* YCuAl in P-62m, (11-21) surface, ending in Al over Cu and, on the other side, ending in 2 Cu over 2 Y: DFT (r2SCAN) mean surface energy 1.38 J/m², mean tensile surface stress averaged over directions 1.0 N/m